Relaxed structures from a DFT study of P on As's site at the Ga core of the perfect 60° dislocation in GaAs (F-43m)

They can include metastable forms and reference structures, such as a clean host or a free molecule. Learned potentials proposed many of the starting structures, and made any amorphous part.

The defect in the dipole's cell (As287Ga288P, charge -1, net moment 1 μB), relaxed in r2SCAN:
576
Lattice="18.9511 -19.7375 -0.8986 22.6495 19.7375 0.508 0 0 16.0337" pbc="T T T"
As 24.819 -0.431 -0.234
As 23.018 -3.708 0.007
Ga 18.337 -2.881 -0.004
Ga 25.324 -2.866 0.008
Ga 23.182 -6.171 0.138
As 16.101 -3.755 0.085
As 20.646 -16.86 0.209
Ga 23.025 -16.026 0.206
As 23.19 -13.559 0.235
As 25.608 -10.274 0.229
Ga 20.928 -9.453 0.221
As 20.875 -6.992 0.161
As 27.96 -6.918 0.203
Ga 16.267 -6.196 0.223
As 30.345 -3.431 0.176
Ga 16.12 -16.037 0.267
As 16.276 -13.582 0.327
Ga 25.555 -12.765 0.251
Ga 18.579 -12.742 0.265
As 18.624 -10.286 0.266
Ga 27.954 -9.436 0.269
Ga 30.302 -5.984 0.273
Ga 14.066 -9.485 0.387
As 14.011 -7.062 0.39
Ga 11.645 -3.018 0.418
As 11.139 -0.643 0.39
As 11.782 -10.296 0.513
Ga 32.884 -2.736 0.489
Ga 9.476 -6.37 0.623
As 7.163 -7.048 0.728
As 9.472 -3.988 0.747
As 40.433 -0.436 0.661
As 33.518 -0.319 0.725
Ga 35.921 0.438 0.681
As 36.462 2.864 0.838
Ga 5.171 -2.856 0.878
Ga 1.202 0.441 1.047
Ga 32.08 3.96 1.023
Ga 34.437 7.033 0.963
As 5.714 -0.44 1.073
Ga 8.14 0.332 1.07
As 8.824 2.744 1.138
As 32.122 6.353 1.066
P 29.901 3.156 1.191
Ga 29.815 10.282 1.168
Ga 11.359 3.451 1.267
As 11.317 6.003 1.25
Ga 13.653 6.925 1.329
Ga 27.563 7.084 1.252
As 13.659 9.445 1.276
As 27.521 9.502 1.265
Ga 16.004 10.272 1.349
Ga 25.332 13.59 1.343
Ga 25.45 3.74 1.416
As 18.407 6.151 1.409
As 25.317 6.187 1.357
Ga 20.713 6.981 1.406
As 20.671 9.443 1.378
Ga 22.975 10.281 1.354
As 23.029 12.738 1.382
As 16.066 12.759 1.353
Ga 18.425 13.557 1.397
As 25.505 16.042 1.421
As 14.446 -0.544 1.546
As 16.256 2.834 1.464
As 23.214 2.86 1.507
Ga 18.559 3.685 1.492
As 18.625 16.02 1.456
Ga 20.998 16.865 1.466
As 21.363 -0.441 1.747
Ga 16.676 0.385 1.667
Ga 23.619 0.42 1.729
As 28.29 -0.329 1.76
As 19.521 -3.717 2.022
Ga 21.797 -2.881 1.982
Ga 30.267 0.979 1.976
As 26.615 -3.642 2.055
Ga 14.934 -2.929 2.072
Ga 28.964 -2.744 2.109
Ga 19.536 -16.024 2.222
Ga 22.041 -12.733 2.24
As 22.095 -10.267 2.227
Ga 24.426 -9.449 2.223
As 17.421 -7.015 2.227
As 24.394 -6.972 2.158
Ga 19.699 -6.171 2.157
Ga 26.722 -6.125 2.182
As 17.2 -16.883 2.258
As 19.711 -13.564 2.262
Ga 15.179 -12.731 2.346
As 29.12 -10.316 2.292
Ga 17.483 -9.461 2.275
As 31.478 -6.885 2.307
As 15.199 -10.297 2.375
Ga 12.872 -6.265 2.412
As 12.751 -3.852 2.4
Ga 10.641 -9.522 2.541
Ga 33.856 -6.12 2.453
As 34.02 -3.638 2.502
As 10.615 -7.123 2.599
Ga 36.454 -2.863 2.567
As 36.98 -0.433 2.676
Ga 39.356 0.419 2.674
Ga 6.075 -6.207 2.757
Ga 8.462 -3.095 2.794
Ga 32.544 0.731 2.751
As 6.16 -3.776 2.857
Ga 35.45 3.787 2.856
As 35.538 6.21 2.945
As 2.275 -0.415 3.045
As 33.158 3.085 2.978
As 9.05 -0.728 3.098
Ga 4.653 0.436 3.076
As 5.206 2.864 3.106
Ga 7.654 3.621 3.138
Ga 28.79 3.906 3.148
Ga 30.994 7.12 3.094
As 7.761 6.113 3.161
As 28.718 6.314 3.236
Ga 10.14 6.892 3.234
As 30.966 9.521 3.15
As 12.671 2.705 3.309
Ga 12.489 10.323 3.259
Ga 26.394 10.309 3.286
As 26.426 12.744 3.332
Ga 13.147 0.235 3.429
As 26.618 2.921 3.416
Ga 14.991 3.636 3.425
As 14.88 6.122 3.357
As 21.885 6.159 3.415
Ga 17.208 6.966 3.4
Ga 24.164 7.006 3.364
As 17.182 9.442 3.362
As 24.114 9.456 3.351
Ga 19.51 10.263 3.382
As 19.574 12.728 3.398
Ga 21.902 13.565 3.396
Ga 24.434 16.89 3.441
As 19.769 2.857 3.522
Ga 22.044 3.702 3.496
As 22.1 16.023 3.46
As 17.9 -0.446 3.718
Ga 20.16 0.41 3.711
Ga 27.051 0.501 3.714
As 24.826 -0.427 3.774
As 23.019 -3.707 4.015
Ga 18.338 -2.88 4.004
Ga 25.326 -2.864 4.015
Ga 23.183 -6.17 4.146
As 16.102 -3.754 4.094
As 20.646 -16.86 4.217
Ga 23.025 -16.026 4.215
As 23.19 -13.559 4.243
As 25.608 -10.274 4.237
Ga 20.928 -9.452 4.229
As 20.876 -6.991 4.169
As 27.96 -6.917 4.211
Ga 16.269 -6.195 4.231
As 30.342 -3.43 4.186
Ga 16.115 -16.037 4.274
As 16.275 -13.582 4.335
Ga 25.555 -12.765 4.259
Ga 18.579 -12.742 4.274
As 18.624 -10.286 4.274
Ga 27.954 -9.436 4.277
Ga 30.302 -5.984 4.28
Ga 14.069 -9.482 4.395
As 14.013 -7.059 4.399
Ga 11.646 -3.018 4.426
As 11.139 -0.644 4.396
As 11.786 -10.291 4.522
Ga 32.877 -2.731 4.497
Ga 9.476 -6.37 4.631
As 7.163 -7.049 4.737
As 40.433 -0.436 4.669
As 33.493 -0.307 4.719
Ga 35.907 0.443 4.684
As 9.472 -3.988 4.755
As 36.453 2.868 4.841
Ga 5.171 -2.856 4.886
Ga 32.135 3.965 5.021
Ga 34.442 7.04 4.972
As 5.712 -0.44 5.082
Ga 8.136 0.331 5.079
Ga 1.201 0.441 5.055
As 8.823 2.744 5.147
As 32.129 6.357 5.073
As 29.897 3.116 5.161
Ga 29.815 10.281 5.177
Ga 11.359 3.451 5.276
As 11.317 6.003 5.259
Ga 13.653 6.925 5.337
Ga 27.564 7.075 5.258
As 13.659 9.446 5.284
As 27.524 9.495 5.272
Ga 25.461 3.743 5.417
As 18.408 6.151 5.418
As 25.316 6.188 5.364
Ga 20.714 6.981 5.414
As 20.671 9.443 5.387
Ga 16.004 10.272 5.358
Ga 22.975 10.281 5.363
As 23.029 12.738 5.391
As 16.066 12.759 5.362
Ga 18.425 13.557 5.405
Ga 25.332 13.59 5.353
As 25.504 16.042 5.43
As 16.255 2.834 5.472
As 23.222 2.862 5.511
Ga 18.558 3.685 5.501
As 18.625 16.02 5.464
Ga 20.997 16.864 5.475
As 14.447 -0.544 5.554
Ga 16.676 0.386 5.675
Ga 23.622 0.421 5.737
As 21.366 -0.44 5.755
As 28.275 -0.355 5.773
As 19.522 -3.716 6.03
Ga 21.798 -2.881 5.99
Ga 30.276 0.895 6.049
As 26.607 -3.654 6.063
Ga 14.934 -2.929 6.08
Ga 28.954 -2.763 6.122
Ga 19.533 -16.024 6.229
Ga 22.039 -12.735 6.248
As 22.093 -10.269 6.235
Ga 24.424 -9.452 6.231
As 17.422 -7.014 6.235
As 24.39 -6.977 6.166
Ga 19.7 -6.171 6.165
Ga 26.717 -6.133 6.191
As 17.197 -16.883 6.265
As 19.709 -13.565 6.27
As 29.12 -10.316 6.3
Ga 17.484 -9.461 6.284
As 31.478 -6.884 6.315
Ga 15.179 -12.732 6.354
As 15.2 -10.297 6.384
Ga 12.872 -6.265 6.421
As 12.751 -3.853 6.409
Ga 10.64 -9.522 6.549
Ga 33.855 -6.118 6.46
As 34.019 -3.635 6.507
As 10.615 -7.124 6.608
Ga 36.453 -2.861 6.574
As 36.973 -0.43 6.678
Ga 39.352 0.42 6.679
Ga 6.075 -6.207 6.765
Ga 8.462 -3.095 6.802
Ga 32.567 0.721 6.781
As 6.16 -3.776 6.865
Ga 35.457 3.783 6.871
As 33.166 3.08 6.995
As 35.538 6.207 6.954
As 9.05 -0.728 7.105
As 2.274 -0.415 7.054
Ga 4.651 0.437 7.085
As 5.205 2.864 7.115
Ga 7.654 3.621 7.146
Ga 30.996 7.115 7.102
Ga 28.766 3.908 7.19
As 7.761 6.113 7.169
As 28.716 6.316 7.248
Ga 10.14 6.893 7.242
As 30.966 9.517 7.158
As 12.671 2.706 7.318
Ga 12.489 10.324 7.267
Ga 26.396 10.305 7.292
As 26.427 12.742 7.339
Ga 13.148 0.236 7.437
As 26.602 2.913 7.432
Ga 14.991 3.636 7.434
As 14.881 6.122 7.365
As 21.886 6.158 7.423
Ga 17.209 6.965 7.408
Ga 24.165 7.006 7.373
As 17.182 9.442 7.371
As 24.115 9.455 7.359
Ga 19.511 10.263 7.391
As 19.574 12.728 7.407
Ga 21.902 13.564 7.404
As 19.772 2.857 7.529
Ga 22.048 3.702 7.502
As 22.099 16.022 7.469
Ga 24.433 16.89 7.45
As 17.9 -0.446 7.726
Ga 20.161 0.41 7.719
Ga 27.048 0.494 7.729
As 24.823 -0.431 7.783
As 23.017 -3.709 8.024
Ga 18.338 -2.88 8.013
Ga 25.323 -2.869 8.024
As 16.102 -3.754 8.102
As 20.643 -16.86 8.226
Ga 23.023 -16.026 8.223
As 25.607 -10.275 8.245
Ga 20.928 -9.453 8.238
As 20.875 -6.992 8.178
As 27.959 -6.92 8.22
Ga 16.269 -6.195 8.24
Ga 23.182 -6.172 8.155
As 30.342 -3.434 8.195
Ga 16.12 -16.037 8.285
As 16.276 -13.582 8.344
As 23.19 -13.559 8.252
Ga 25.554 -12.766 8.268
Ga 18.579 -12.742 8.282
As 18.624 -10.286 8.283
Ga 27.954 -9.437 8.286
Ga 30.301 -5.986 8.289
Ga 14.069 -9.482 8.403
As 14.013 -7.059 8.407
Ga 11.646 -3.018 8.434
As 11.14 -0.644 8.402
As 11.786 -10.291 8.53
Ga 32.881 -2.736 8.507
Ga 9.476 -6.37 8.64
As 7.163 -7.05 8.745
As 40.43 -0.435 8.675
As 33.516 -0.318 8.741
Ga 35.921 0.441 8.698
As 9.472 -3.988 8.763
Ga 5.171 -2.856 8.895
As 36.461 2.867 8.855
Ga 32.131 3.965 9.033
Ga 34.442 7.039 8.98
As 5.711 -0.44 9.09
Ga 8.136 0.331 9.086
Ga 1.199 0.442 9.063
As 32.13 6.356 9.083
As 8.823 2.743 9.155
As 29.894 3.117 9.189
Ga 29.815 10.28 9.185
Ga 11.359 3.451 9.284
As 11.317 6.003 9.267
Ga 13.653 6.925 9.345
Ga 27.563 7.077 9.27
As 13.659 9.446 9.292
As 27.523 9.497 9.282
Ga 25.453 3.74 9.432
As 18.409 6.15 9.426
As 25.316 6.186 9.374
Ga 20.715 6.98 9.423
As 20.672 9.442 9.395
Ga 16.003 10.273 9.366
Ga 22.976 10.28 9.371
As 23.029 12.737 9.399
As 16.065 12.76 9.369
Ga 18.425 13.558 9.413
Ga 25.333 13.588 9.361
As 25.505 16.04 9.438
As 16.258 2.834 9.481
As 23.216 2.86 9.523
Ga 18.562 3.685 9.51
As 18.624 16.022 9.472
Ga 20.997 16.865 9.482
As 14.447 -0.543 9.563
Ga 16.676 0.386 9.684
Ga 23.62 0.419 9.746
As 21.364 -0.442 9.763
As 28.275 -0.357 9.785
As 19.521 -3.717 10.039
Ga 21.797 -2.882 9.999
As 26.606 -3.656 10.072
Ga 14.934 -2.929 10.089
Ga 28.953 -2.766 10.13
Ga 30.278 0.891 10.059
Ga 19.533 -16.024 10.24
As 22.093 -10.27 10.244
Ga 24.424 -9.453 10.24
As 17.421 -7.015 10.244
As 24.389 -6.978 10.175
Ga 19.699 -6.172 10.174
Ga 26.717 -6.135 10.199
As 17.197 -16.883 10.277
As 19.709 -13.565 10.279
Ga 22.039 -12.735 10.257
As 29.12 -10.317 10.309
Ga 17.483 -9.461 10.292
As 31.478 -6.886 10.324
Ga 15.179 -12.732 10.363
As 15.199 -10.297 10.392
Ga 12.872 -6.265 10.429
As 12.751 -3.852 10.417
Ga 33.856 -6.12 10.469
As 34.02 -3.639 10.518
Ga 10.64 -9.522 10.558
As 10.615 -7.124 10.616
Ga 36.455 -2.862 10.583
As 36.981 -0.432 10.692
Ga 39.357 0.42 10.69
Ga 6.075 -6.207 10.773
Ga 8.462 -3.095 10.81
Ga 32.57 0.718 10.789
As 6.16 -3.776 10.873
Ga 35.456 3.782 10.881
As 33.165 3.079 11.005
As 35.538 6.207 10.963
As 9.052 -0.728 11.112
As 2.274 -0.415 11.061
Ga 4.652 0.436 11.093
As 5.205 2.864 11.123
Ga 30.996 7.114 11.113
Ga 7.654 3.621 11.154
Ga 28.767 3.907 11.22
As 7.761 6.112 11.178
As 30.966 9.516 11.167
As 12.671 2.706 11.326
As 28.716 6.316 11.26
Ga 10.14 6.892 11.251
Ga 12.489 10.323 11.276
Ga 26.397 10.304 11.304
As 26.427 12.741 11.349
Ga 13.146 0.236 11.445
As 26.602 2.911 11.443
Ga 14.991 3.636 11.441
As 14.881 6.122 11.373
As 21.886 6.158 11.433
Ga 17.209 6.966 11.416
Ga 24.166 7.004 11.383
As 17.182 9.443 11.378
As 24.115 9.455 11.368
Ga 19.51 10.263 11.398
As 19.573 12.729 11.414
Ga 21.902 13.565 11.412
As 19.774 2.857 11.54
Ga 22.05 3.701 11.516
As 22.099 16.023 11.476
Ga 24.434 16.89 11.457
As 17.9 -0.446 11.735
Ga 20.16 0.409 11.728
Ga 27.046 0.491 11.739
As 24.82 -0.433 11.792
As 23.016 -3.71 12.032
Ga 18.338 -2.88 12.022
Ga 25.322 -2.87 12.033
As 16.101 -3.755 12.111
As 20.646 -16.86 12.234
Ga 23.025 -16.026 12.231
Ga 20.927 -9.454 12.246
As 20.874 -6.993 12.186
As 27.959 -6.92 12.228
Ga 16.268 -6.195 12.248
Ga 23.181 -6.173 12.164
As 30.342 -3.435 12.203
Ga 16.115 -16.037 12.296
As 23.19 -13.559 12.26
Ga 25.554 -12.766 12.276
Ga 18.578 -12.742 12.291
As 18.623 -10.287 12.292
As 25.607 -10.276 12.254
Ga 27.954 -9.437 12.294
Ga 30.301 -5.986 12.298
As 16.275 -13.582 12.353
Ga 14.068 -9.482 12.412
As 14.013 -7.06 12.416
Ga 11.645 -3.018 12.442
As 11.139 -0.643 12.414
As 11.785 -10.292 12.539
Ga 32.881 -2.736 12.516
Ga 9.475 -6.37 12.648
As 40.434 -0.436 12.685
Ga 35.921 0.441 12.707
As 7.162 -7.049 12.753
As 9.472 -3.988 12.772
As 33.517 -0.317 12.751
Ga 5.171 -2.856 12.902
As 36.454 2.867 12.869
Ga 32.13 3.961 13.044
Ga 34.441 7.039 12.989
As 5.714 -0.44 13.098
Ga 8.14 0.332 13.094
Ga 1.202 0.441 13.072
As 32.128 6.354 13.093
As 8.824 2.744 13.163
As 29.892 3.119 13.222
Ga 29.815 10.281 13.193
Ga 11.359 3.452 13.292
As 11.317 6.003 13.276
Ga 27.566 7.07 13.285
As 13.659 9.446 13.301
As 27.525 9.492 13.294
Ga 25.467 3.74 13.449
As 18.408 6.151 13.434
As 25.317 6.186 13.385
Ga 13.653 6.925 13.354
Ga 20.714 6.981 13.431
As 20.671 9.443 13.403
Ga 16.004 10.272 13.374
Ga 22.975 10.281 13.379
As 23.029 12.738 13.407
As 16.066 12.759 13.378
Ga 18.425 13.557 13.422
Ga 25.332 13.59 13.368
As 25.505 16.042 13.446
As 16.256 2.834 13.489
As 23.226 2.862 13.537
Ga 18.559 3.685 13.518
As 18.626 16.02 13.48
Ga 20.998 16.865 13.491
As 14.446 -0.544 13.571
Ga 16.675 0.385 13.692
As 21.363 -0.441 13.772
As 28.271 -0.359 13.793
Ga 23.619 0.419 13.754
As 19.521 -3.717 14.048
Ga 21.798 -2.882 14.008
As 26.605 -3.656 14.081
Ga 14.933 -2.929 14.097
Ga 28.952 -2.765 14.137
Ga 30.278 0.881 14.054
Ga 19.536 -16.024 14.247
Ga 24.424 -9.453 14.248
As 24.389 -6.978 14.183
Ga 19.699 -6.172 14.183
Ga 26.716 -6.135 14.208
As 17.2 -16.883 14.284
As 19.71 -13.565 14.287
Ga 22.04 -12.735 14.265
As 22.093 -10.269 14.253
As 29.12 -10.316 14.318
Ga 17.482 -9.462 14.301
As 17.421 -7.015 14.252
As 31.478 -6.885 14.333
Ga 15.177 -12.734 14.372
As 15.198 -10.298 14.401
Ga 12.871 -6.265 14.438
As 12.751 -3.852 14.426
Ga 33.856 -6.121 14.477
As 34.022 -3.639 14.526
Ga 10.64 -9.522 14.566
As 10.615 -7.123 14.625
Ga 36.456 -2.863 14.591
As 36.983 -0.433 14.7
Ga 39.358 0.419 14.699
Ga 6.075 -6.206 14.781
Ga 8.462 -3.095 14.819
Ga 32.566 0.715 14.798
As 6.16 -3.775 14.881
Ga 35.443 3.781 14.897
As 33.148 3.079 15.026
As 35.536 6.205 14.971
As 9.052 -0.728 15.122
As 2.276 -0.414 15.07
Ga 4.654 0.436 15.101
As 5.206 2.864 15.132
Ga 30.992 7.118 15.12
Ga 7.654 3.621 15.163
As 7.761 6.113 15.186
As 30.965 9.519 15.175
As 12.671 2.706 15.334
Ga 28.801 3.892 15.284
As 28.719 6.307 15.275
Ga 10.14 6.893 15.259
Ga 12.489 10.323 15.285
Ga 26.394 10.309 15.309
As 14.88 6.122 15.382
As 21.885 6.159 15.44
Ga 17.209 6.966 15.425
Ga 24.164 7.006 15.392
As 17.182 9.442 15.387
As 24.114 9.456 15.376
Ga 19.51 10.263 15.407
As 19.574 12.729 15.423
As 26.426 12.744 15.356
Ga 21.902 13.565 15.421
Ga 13.145 0.236 15.454
As 19.77 2.857 15.547
As 26.619 2.915 15.463
Ga 14.99 3.636 15.45
Ga 22.045 3.702 15.52
As 22.1 16.023 15.485
Ga 24.434 16.891 15.466
As 17.899 -0.447 15.743
Ga 20.159 0.409 15.736
Ga 27.044 0.494 15.747
